Computed values

We ran r2SCAN meta-GGA on beta-MoNi4 (remark: doubtful) and found that its intraband plasma frequency ω_p (E ∥ ab) is 2.935 eV.
We ran r2SCAN meta-GGA on tetragonal AuInSb in P4/nmm, tetragonal (remark: doubtful) and found that its intraband plasma frequency ω_p (E ∥ ab) is 6.517 eV.
We ran DFT (PBEsol) on tetragonal GaHfPtRh in I-4m2, tetragonal (remark: doubtful) and found that its intraband plasma frequency ω_p (E ∥ ab) is 1.913 eV and its ρ_0λ within the basal plane is 68.44 10⁻¹⁶ Ω m².
We ran DFT (PBEsol) on rhombohedral LuScSe2 in R3m, rhombohedral (remark: doubtful) and found that its intraband plasma frequency ω_p (E ∥ ab) is 2.349 eV.
When trigonal Al2LaScSi2 in P-3m1, trigonal is calculated with r2SCAN meta-GGA (remark: doubtful), the intraband plasma frequency ω_p (E ∥ ab) is 3.151 eV.
We ran DFT (PBEsol) on hexagonal CuNbZn in P-6m2, hexagonal (on the lattice of NbIrZn) (remark: doubtful) and found that its intraband plasma frequency ω_p (E ∥ ab) is 3.120 eV.
When trigonal AlGe2InLa in P3m1, trigonal (on the lattice of SrInAlGe2) is calculated with r2SCAN meta-GGA (remark: doubtful), the intraband plasma frequency ω_p (E ∥ ab) is 4.452 eV.
We ran DFT (PBEsol) on tetragonal GeHf2SiY2 in P4mm, tetragonal (on the lattice of Y2Ti2GeSi) (remark: doubtful) and found that its intraband plasma frequency ω_p (E ∥ ab) is 3.764 eV.
When rhombohedral CMgZr2 in R-3m, rhombohedral is calculated with DFT (PBEsol) (remark: doubtful), the intraband plasma frequency ω_p (E ∥ ab) is 3.199 eV.
We ran DFT (PBEsol) on SrInAlGe2 in P3m1 (remark: doubtful) and found that its intraband plasma frequency ω_p (E ∥ ab) is 2.289 eV.
When tetragonal InIrRhTa in I-4m2, tetragonal is calculated with DFT (PBEsol) (remark: doubtful), the intraband plasma frequency ω_p (E ∥ ab) is 1.748 eV.
When tetragonal AlGaSc in P4/nmm, tetragonal is calculated with r2SCAN meta-GGA (remark: doubtful), the intraband plasma frequency ω_p (E ∥ ab) is 4.629 eV.
When hexagonal GePdRu in P6_3/mmc, hexagonal is calculated with DFT (PBEsol) (remark: doubtful), the intraband plasma frequency ω_p (E ∥ ab) is 3.823 eV.
When tetragonal AuCuPdTi in I-4m2, tetragonal is calculated with DFT (PBEsol), the intraband plasma frequency ω_p (E ∥ ab) is 4.005 eV, the Drude plasma energy ħω_p along the c axis is 2.034 eV, the (ρλ)_avg over directions is 15.75 10⁻¹⁶ Ω m², the ρ_0λ within the basal plane is 12.08 10⁻¹⁶ Ω m², the out-of-plane (c-axis) ρλ product is 40.20 10⁻¹⁶ Ω m² and the Poisson's ratio (Voigt–Reuss–Hill average) is 0.369.
When hexagonal PtRu2 in P-62m, hexagonal (on the lattice of Ru2Ni) is calculated with DFT (PBEsol) (remark: doubtful), the intraband plasma frequency ω_p (E ∥ ab) is 6.148 eV.
We ran DFT (PBEsol) on tetragonal CdHfRu2 in P4/mmm, tetragonal and found that its intraband plasma frequency ω_p (E ∥ ab) is 4.548 eV, its Drude plasma energy ħω_p along the c axis is 5.058 eV, its (ρλ)_avg over directions is 9.160 10⁻¹⁶ Ω m², its ρ_0λ within the basal plane is 9.299 10⁻¹⁶ Ω m², its out-of-plane (c-axis) ρλ product is 8.894 10⁻¹⁶ Ω m² and its Poisson's ratio (Voigt–Reuss–Hill average) is 0.322.
We ran r2SCAN meta-GGA on rhombohedral SrGe2 (strontium digermanide) in R-3m, rhombohedral (remark: doubtful) and found that its intraband plasma frequency ω_p (E ∥ ab) is 1.407 eV.
When tetragonal Mg2Pt3Zr in P4/mmm, tetragonal is calculated with DFT (PBEsol), the intraband plasma frequency ω_p (E ∥ ab) is 5.178 eV, the Drude plasma energy ħω_p along the c axis is 5.597 eV, the (ρλ)_avg over directions is 11.68 10⁻¹⁶ Ω m², the ρ_0λ within the basal plane is 11.14 10⁻¹⁶ Ω m², the out-of-plane (c-axis) ρλ product is 12.93 10⁻¹⁶ Ω m² and the Poisson's ratio (Voigt–Reuss–Hill average) is 0.339.
When D022 niobium trialuminide is calculated with r2SCAN meta-GGA (remark: doubtful), the intraband plasma frequency ω_p (E ∥ ab) is 1.607 eV and the out-of-plane (c-axis) ρλ product is 71.61 10⁻¹⁶ Ω m².
When Ta3Mo2 in R-3m is calculated with DFT (PBEsol) (remark: doubtful), the intraband plasma frequency ω_p (E ∥ ab) is 6.257 eV.
We ran DFT (PBEsol) on HfGe in P63/mmc (remark: doubtful) and found that its intraband plasma frequency ω_p (E ∥ ab) is 2.408 eV.
When TiPtRhZn in I-4m2 (on the lattice of TiPtNiZn) is calculated with r2SCAN meta-GGA (remark: doubtful), the intraband plasma frequency ω_p (E ∥ ab) is 4.048 eV.
We ran r2SCAN meta-GGA on tetragonal PdRhY2 in P4/mmm, tetragonal (remark: doubtful) and found that its intraband plasma frequency ω_p (E ∥ ab) is 5.359 eV.
We ran DFT (PBEsol) on tetragonal AgInSb in P4/nmm, tetragonal (remark: doubtful) and found that its intraband plasma frequency ω_p (E ∥ ab) is 7.060 eV and its Drude plasma energy ħω_p along the c axis is 6.416 eV.
We ran r2SCAN meta-GGA on Zr4Cu in I4/mmm (remark: doubtful) and found that its intraband plasma frequency ω_p (E ∥ ab) is 3.834 eV.
We ran r2SCAN+rVV10 on tetragonal Al5Rh in P4/mmm, tetragonal (remark: doubtful) and found that its intraband plasma frequency ω_p (E ∥ ab) is 7.239 eV.
We ran DFT (PBEsol) on tetragonal Ag2IrTi in P4/mmm, tetragonal and found that its intraband plasma frequency ω_p (E ∥ ab) is 4.311 eV, its Drude plasma energy ħω_p along the c axis is 2.741 eV, its (ρλ)_avg over directions is 12.44 10⁻¹⁶ Ω m², its ρ_0λ within the basal plane is 10.12 10⁻¹⁶ Ω m², its out-of-plane (c-axis) ρλ product is 23.03 10⁻¹⁶ Ω m² and its Poisson's ratio (Voigt–Reuss–Hill average) is 0.390.
When Sc2ZnAl3 in R-3m is calculated with DFT (PBEsol) (remark: doubtful), the intraband plasma frequency ω_p (E ∥ ab) is 4.151 eV.
When ScZrCuZn in P4mm is calculated with DFT (PBEsol), the intraband plasma frequency ω_p (E ∥ ab) is 2.845 eV, the Drude plasma energy ħω_p along the c axis is 3.921 eV, the (ρλ)_avg over directions is 13.44 10⁻¹⁶ Ω m², the ρ_0λ within the basal plane is 15.83 10⁻¹⁶ Ω m², the out-of-plane (c-axis) ρλ product is 10.31 10⁻¹⁶ Ω m² and the Poisson's ratio (Voigt–Reuss–Hill average) is 0.378.
We ran DFT (PBEsol) on tetragonal AuSbSr2 in P4/mmm, tetragonal (remark: doubtful) and found that its intraband plasma frequency ω_p (E ∥ ab) is 2.219 eV.
We ran DFT (PBEsol) on CaTiCu2 in P4/mmm and found that its intraband plasma frequency ω_p (E ∥ ab) is 4.386 eV, its Drude plasma energy ħω_p along the c axis is 2.224 eV, its (ρλ)_avg over directions is 11.31 10⁻¹⁶ Ω m², its ρ_0λ within the basal plane is 8.457 10⁻¹⁶ Ω m², its out-of-plane (c-axis) ρλ product is 34.66 10⁻¹⁶ Ω m² and its Poisson's ratio (Voigt–Reuss–Hill average) is 0.307.